Al₅C₃N (P6₃mc) by r2SCAN → maximum e_33 over all directions 0.49 C m⁻², maximum longitudinal piezoelectric coefficient d_33* 1.3 pC/N, largest shear component of the piezoelectric strain tensor 1.3 pC/N, unsigned hydrostatic piezo coefficient d_h 0.7 pC/N, maximum longitudinal piezoelectric voltage coefficient 10.4 mV m/N, maximum thickness-mode electromechanical coupling coefficient k_t² 0.5 %
Sn₃(PO₄)F₃ (R3) by r2SCAN → maximum e_33 over all directions 1.19 C m⁻², maximum longitudinal piezoelectric coefficient d_33* 40.9 pC/N, largest shear component of the piezoelectric strain tensor 79.9 pC/N, unsigned hydrostatic piezo coefficient d_h 22.0 pC/N, maximum longitudinal piezoelectric voltage coefficient 220 mV m/N, maximum thickness-mode electromechanical coupling coefficient k_t² 21.2 %
La₃MnGaS₇ (P6₃) by r2SCAN and HSE06 → maximum e_33 over all directions 1.77 C m⁻², maximum longitudinal piezoelectric coefficient d_33* 50.1 pC/N, largest shear component of the piezoelectric strain tensor 52.6 pC/N, unsigned hydrostatic piezo coefficient d_h 15.2 pC/N, maximum longitudinal piezoelectric voltage coefficient 166 mV m/N, maximum thickness-mode electromechanical coupling coefficient k_t² 18.2 %
ordered Ga₀.₂Al₀.₈P (Imm2) by r2SCAN → maximum e_33 over all directions 0.03 C m⁻², maximum longitudinal piezoelectric coefficient d_33* 0.2 pC/N, largest shear component of the piezoelectric strain tensor 0.4 pC/N, unsigned hydrostatic piezo coefficient d_h 0.0 pC/N, maximum longitudinal piezoelectric voltage coefficient 2.4 mV m/N, maximum thickness-mode electromechanical coupling coefficient k_t² 0.0 %
GeTeSe (P1) by r2SCAN+rVV10 and r2SCAN → maximum e_33 over all directions 0.57 C m⁻², maximum longitudinal piezoelectric coefficient d_33* 23.0 pC/N, largest shear component of the piezoelectric strain tensor 37.6 pC/N, unsigned hydrostatic piezo coefficient d_h 28.7 pC/N, maximum longitudinal piezoelectric voltage coefficient 195 mV m/N, maximum thickness-mode electromechanical coupling coefficient k_t² 12.4 %
hexagonal YInO₃ (P6₃cm) by r2SCAN → maximum e_33 over all directions 0.04 C m⁻², maximum longitudinal piezoelectric coefficient d_33* 0.0 pC/N, largest shear component of the piezoelectric strain tensor 0.1 pC/N, unsigned hydrostatic piezo coefficient d_h 0.3 pC/N, maximum longitudinal piezoelectric voltage coefficient 0.3 mV m/N, maximum thickness-mode electromechanical coupling coefficient k_t² 0.0 %
14H-SiC (P3m1) by r2SCAN → maximum e_33 over all directions 0.03 C m⁻², maximum longitudinal piezoelectric coefficient d_33* 0.1 pC/N, largest shear component of the piezoelectric strain tensor 0.2 pC/N, unsigned hydrostatic piezo coefficient d_h 0.0 pC/N, maximum longitudinal piezoelectric voltage coefficient 0.8 mV m/N, maximum thickness-mode electromechanical coupling coefficient k_t² 0.0 %
Ca₂AlRhO₅ (Cmc2₁) by r2SCAN → maximum e_33 over all directions 1.71 C m⁻², maximum longitudinal piezoelectric coefficient d_33* 17.8 pC/N, largest shear component of the piezoelectric strain tensor 17.4 pC/N, unsigned hydrostatic piezo coefficient d_h 12.3 pC/N, maximum longitudinal piezoelectric voltage coefficient 126 mV m/N, maximum thickness-mode electromechanical coupling coefficient k_t² 17.5 %
CdZnS2 (Cm) by r2SCAN → maximum e_33 over all directions 0.30 C m⁻², maximum longitudinal piezoelectric coefficient d_33* 4.1 pC/N, largest shear component of the piezoelectric strain tensor 7.5 pC/N, unsigned hydrostatic piezo coefficient d_h 0.3 pC/N, maximum longitudinal piezoelectric voltage coefficient 51.1 mV m/N, maximum thickness-mode electromechanical coupling coefficient k_t² 0.9 %
CuCdAlTe₃ (Cm) by r2SCAN+rVV10 and r2SCAN → maximum e_33 over all directions 0.10 C m⁻², maximum longitudinal piezoelectric coefficient d_33* 1.6 pC/N, largest shear component of the piezoelectric strain tensor 2.4 pC/N, unsigned hydrostatic piezo coefficient d_h 0.5 pC/N, maximum longitudinal piezoelectric voltage coefficient 17.1 mV m/N, maximum thickness-mode electromechanical coupling coefficient k_t² 0.1 %
TlTbP2Se6 (P21) by r2SCAN+rVV10 and r2SCAN → maximum e_33 over all directions 0.16 C m⁻², maximum longitudinal piezoelectric coefficient d_33* 3.9 pC/N, largest shear component of the piezoelectric strain tensor 6.7 pC/N, unsigned hydrostatic piezo coefficient d_h 2.5 pC/N, maximum longitudinal piezoelectric voltage coefficient 36.6 mV m/N, maximum thickness-mode electromechanical coupling coefficient k_t² 0.4 %
SrGeOSe2 (P212121) by r2SCAN → maximum e_33 over all directions 0.14 C m⁻², maximum longitudinal piezoelectric coefficient d_33* 3.7 pC/N, largest shear component of the piezoelectric strain tensor 11.2 pC/N, unsigned hydrostatic piezo coefficient d_h 0.0 pC/N, maximum longitudinal piezoelectric voltage coefficient 40.8 mV m/N, maximum thickness-mode electromechanical coupling coefficient k_t² 0.4 %
Ag₃CrO₄F (P-43m) by r2SCAN → maximum e_33 over all directions 0.76 C m⁻², maximum longitudinal piezoelectric coefficient d_33* 49.6 pC/N, largest shear component of the piezoelectric strain tensor 86.0 pC/N, unsigned hydrostatic piezo coefficient d_h 0.0 pC/N, maximum longitudinal piezoelectric voltage coefficient 326 mV m/N, maximum thickness-mode electromechanical coupling coefficient k_t² 6.6 %
InSe3 (P1) by r2SCAN+rVV10 and r2SCAN → maximum e_33 over all directions 0.63 C m⁻², maximum longitudinal piezoelectric coefficient d_33* 36.5 pC/N, largest shear component of the piezoelectric strain tensor 71.8 pC/N, unsigned hydrostatic piezo coefficient d_h 15.8 pC/N, maximum longitudinal piezoelectric voltage coefficient 275 mV m/N, maximum thickness-mode electromechanical coupling coefficient k_t² 11.6 %
ordered Ba₀.₅Sr₁.₅Si (Pmc2₁) by r2SCAN → maximum e_33 over all directions 0.29 C m⁻², maximum longitudinal piezoelectric coefficient d_33* 7.8 pC/N, largest shear component of the piezoelectric strain tensor 12.4 pC/N, unsigned hydrostatic piezo coefficient d_h 2.1 pC/N, maximum longitudinal piezoelectric voltage coefficient 29.2 mV m/N, maximum thickness-mode electromechanical coupling coefficient k_t² 0.5 %
LaYZn₂As₂O₂ (P4mm) by r2SCAN → maximum e_33 over all directions 0.90 C m⁻², maximum longitudinal piezoelectric coefficient d_33* 22.8 pC/N, largest shear component of the piezoelectric strain tensor 58.0 pC/N, unsigned hydrostatic piezo coefficient d_h 2.3 pC/N, maximum longitudinal piezoelectric voltage coefficient 89.7 mV m/N, maximum thickness-mode electromechanical coupling coefficient k_t² 3.1 %